Q: What does DFT (r2SCAN) give for a copper-on-zinc substitution (site 8 of 8) in ordered ZnS0.625Se0.375 (P3m1) (12.5% Cu doping) (remark: doubtful)?
A: The c lattice constant is 25.42 Å.